First-principles data

[r2SCAN+rVV10] vacuum-separated HfO2 (-111) slab containing 6 cation layers and constructed from the monoclinic structure (space group P21/c), neodymium doping in the second cation plane, 2 Nd in place of Hf plus 1 O vacancy per 44 Å², bare surfaces (remark: not checked against measurements): solution energy (taking up hexagonal Nd2O3 and giving off monoclinic HfO2) = 0.660 eV per Nd, change in the vacuum level difference across the slab relative to the undoped slab (surface closer to the dopants minus surface farther away) = 0.08 eV